Simulation summary

According to PBE0-D3(BJ)/SMD//B3LYP-D4, the hydrolysis of the Si–Br bond in Si(SiH3)3–Br (a cluster model of halogen-etched silicon) in aqueous solution (6 further explicit waters, in pure water, associative path) (remark: this method missed its lab check; rough, as its top isn't a saddle) has a ΔG‡ at 25 °C (maximum rise in G from the reactants or any prior minimum) of 27.6 kJ/mol and a base-10 logarithm of the per-bond Eyring rate (s⁻¹) in neat water at 25 °C of 8.0.
At the ωB97M-V/SMD//B3LYP-D4 level, the wet chemical oxidation of the Si-Ge bond in SiGe (cluster model SiH2(GeH3)-GeH3) by aqueous HOCl (3 further explicit waters, etchant at 1 mol/L, an alternative to the lowest path found, multistep oxidation) (remark: this method missed its lab check; only the oxidant's O transfer was searched, and its Cl transfer may be much faster; ωB97M-V's barriers for Ge and SiGe are far above those from measured etch rates) shows a ΔG‡ at 25 °C (maximum rise in G from the reactants or any prior minimum) of 114.4 kJ/mol.
At the LC-ωPBE-D3(BJ)/SMD//B3LYP-D4 level, the cleavage of the Si–N bond of the silicon nitride cluster model Si(NH2)2(OH)-NHSiH3 by H3PO4 in aqueous solution (4 further explicit waters, etchant at 1 mol/L, associative path) (remark: this method missed its lab check; probably overstates the barrier, as another protonated group would leave first; ωB97M-V's Si-N barriers are far below those from measured etch rates) shows a ΔG‡ at 25 °C (maximum rise in G from the reactants or any prior minimum) of 31.0 kJ/mol and a log10 of the per-bond transition state theory rate in s⁻¹ at 25 °C in 1 M etchant of 7.4.
At the PBE0-D3(BJ)/SMD//B3LYP-D4 level, wet-etch acid hydrolysis of the Si-O bond of Si(CH2CH2CF3)(OH)2-OSiH3 by H3O⁺ in water (cluster model of a low-κ film or silane monolayer) (3 further explicit waters, etchant at 1 mol/L, associative path) (remark: this method missed its lab check; probably too high, as the hydronium must stay beside the bond) shows a ΔG‡ at 25 °C (maximum rise in G from the reactants or any prior minimum) of 96.3 kJ/mol and a log10 of the per-bond transition state theory rate in s⁻¹ at 25 °C in 1 M etchant of -4.1.
At the PBE0-D3(BJ)/SMD//B3LYP-D4 level, the H3PO4-promoted hydrolytic cleavage of the Si(NH2)2-NH bond (Si–N) in cyclic Si(NH2)2NH(SiH2NH) (a cluster model for silicon nitride) in water (3 further explicit waters, etchant at 1 mol/L, associative path) (remark: this method missed its lab check; ωB97M-V's Si-N barriers are far below those from measured etch rates) shows a ΔG‡ at 25 °C (maximum rise in G from the reactants or any prior minimum) of 15.3 kJ/mol and a log10 of the per-bond transition state theory rate in s⁻¹ at 25 °C in 1 M etchant of 10.1.
According to ωB97M-V/SMD//B3LYP-D4, the aqueous cleavage of the Ge-O bond of GeF3-OSi(OH)3 (a cluster model of a silicate of Ge) by HF (3 further explicit waters, etchant at 1 mol/L, associative path) (remark: this method missed its lab check) has a ΔG‡ at 25 °C (maximum rise in G from the reactants or any prior minimum) of 42.2 kJ/mol and a log10 of the per-bond transition state theory rate in s⁻¹ at 25 °C in 1 M etchant of 5.4.
According to ωB97M-V/C-PCM//B3LYP-D4, Si–Si scission by HF(aq) in SiH3-SiH3 (Si cluster model) (no further explicit waters, etchant at 1 mol/L, direct path with no adduct) (remark: this method missed its lab check) has a ΔG‡ at 25 °C (maximum rise in G from the reactants or any prior minimum) of 189.7 kJ/mol and a log10 of the per-bond transition state theory rate in s⁻¹ at 25 °C in 1 M etchant of -20.4.
At the ωB97M-V/C-PCM//B3LYP-D4 level, the aqueous cleavage of the Si-Si bond of SiH(SiH3)(OH)-SiH3 (a cluster model of silicon) by water (helped by NH3) (3 further explicit waters, etchant at 1 mol/L, associative path) (remark: this method missed its lab check) shows a ΔG‡ at 25 °C (maximum rise in G from the reactants or any prior minimum) of 52.4 kJ/mol and a log10 of the per-bond transition state theory rate in s⁻¹ at 25 °C in 1 M etchant of 3.6.
At the PBE0-D3(BJ)/SMD//B3LYP-D4 level, the wet-etch step in which aqueous HF2⁻ with NH4⁺ cleaves the Ge-Ge bond of Ge(GeH3)3-GeH3 (cluster model of Ge) (3 further explicit waters, etchant at 1 mol/L, its parts already together, direct path with no adduct) (remark: this method missed its lab check; ωB97M-V's barriers for Ge and SiGe are far above those from measured etch rates) shows a ΔG‡ at 25 °C (maximum rise in G from the reactants or any prior minimum) of 174.4 kJ/mol and a common logarithm of the transition-state theory (TST) rate per bond per second with 1 molar pre-associated etchant at 25 °C of -17.8.
At the ωB97M-V/C-PCM//B3LYP-D4 level, the NH3-mediated oxidation of the Ge-H linkage of cluster GeH2(GeH3)-H (Ge model) by H2O2 in H2O (3 further explicit waters, etchant at 1 mol/L, its parts already together, one-step oxidation) (remark: this method missed its lab check; B3LYP-D4 and ωB97M-V disagree, so the saddle may be misplaced; probably too high, as this functional overestimates saddles with a long O-O bond; ωB97M-V's barriers for Ge and SiGe are far above those from measured etch rates) shows a ΔG‡ at 25 °C (maximum rise in G from the reactants or any prior minimum) of 179.0 kJ/mol and a common logarithm of the transition-state theory (TST) rate per bond per second with 1 molar pre-associated etchant at 25 °C of -18.6.
At the ωB97M-V/SMD//B3LYP-D4 level, the reaction of the HF2⁻ anion with Si(OH)2F–OSiH3 (model compound for SiO2) that cleaves the Si–O linkage in water (6 further explicit waters, etchant at 1 mol/L, associative path) (remark: this method missed its lab check) shows a ΔG‡ at 25 °C (maximum rise in G from the reactants or any prior minimum) of 37.1 kJ/mol, a log10 of the per-bond transition state theory rate in s⁻¹ at 25 °C in 1 M etchant of 6.3 and an Eyring log(k2/M⁻¹ s⁻¹) per bond at 25 °C and infinite dilution of 6.3.
At the PBE0-D3(BJ)/SMD//B3LYP-D4 level, Si–Si bond scission in SiH2(OH)-SiH3 (Si cluster model) by aqueous F⁻ in the presence of NH4⁺ (3 further explicit waters, etchant at 1 mol/L, its parts already together, an alternative to the lowest path found, associative path) (remark: this method missed its lab check) shows a ΔG‡ at 25 °C (maximum rise in G from the reactants or any prior minimum) of 67.1 kJ/mol.
At the LC-ωPBE-D3(BJ)/SMD//B3LYP-D4 level, the aqueous oxidation of the Si-Si bond of SiH2-Si on an edge of a ten-atom cage cut from silicon and capped with H, as on a (100) face (a cluster model of silicon) by ClO⁻ (3 further explicit waters, etchant at 1 mol/L, multistep oxidation) (remark: this method missed its lab check; only the oxidant's O transfer was searched, and its Cl transfer may be much faster) shows a ΔG‡ at 25 °C (maximum rise in G from the reactants or any prior minimum) of 89.6 kJ/mol and a log10 of the per-bond transition state theory rate in s⁻¹ at 25 °C in 1 M etchant of -2.9.
According to ωB97M-V/C-PCM//B3LYP-D4, the aqueous cleavage of the W-O bond of WO2(OH)-OWO2OH (a cluster model of WO3) by H3PO4 (no further explicit waters, etchant at 1 mol/L, an alternative to the lowest path found, a path on which the metal first binds the new group) (remark: this method missed its lab check; the metal has fewer neighbors than in many solids, so may react far more easily than its film; the metal may hold too few waters; ωB97M-V's barriers on metals are below measured ones; forms with a further bridge, which can be much lower, were left out) has a ΔG‡ at 25 °C (maximum rise in G from the reactants or any prior minimum) of 63.0 kJ/mol.
According to PBE0-D3(BJ)/SMD//B3LYP-D4, the aqueous oxidation of the Ge-Si bond of GeH(OH)2-SiH3 (a cluster model of SiGe) by H2O2 with F⁻ (3 further explicit waters, etchant at 1 mol/L, its parts already together, multistep oxidation) (remark: this method missed its lab check; ωB97M-V's barriers for Ge and SiGe are far above those from measured etch rates) has a ΔG‡ at 25 °C (maximum rise in G from the reactants or any prior minimum) of 61.5 kJ/mol and a common logarithm of the transition-state theory (TST) rate per bond per second with 1 molar pre-associated etchant at 25 °C of 2.0.
According to r2SCAN-D4/SMD//B3LYP-D4, the aqueous cleavage of the Si-Si bond of SiH(OSiH3)(SiH3)-SiH3 (a cluster model of silicon's native oxide) by water (helped by H3PO4) (3 further explicit waters, etchant at 1 mol/L, associative path) (remark: this method missed its lab check) has a ΔG‡ at 25 °C (maximum rise in G from the reactants or any prior minimum) of 120.4 kJ/mol and a log10 of the per-bond transition state theory rate in s⁻¹ at 25 °C in 1 M etchant of -8.3.